3R-silver indium oxide by an independent-particle absorption spectrum (r²SCAN+rVV10, shifted to HSE06's gap) → birefringence at 589 nm 0.112, refractive index at 589 nm 2.24, calculated energy of the absorption threshold above the fundamental gap 1.94 eV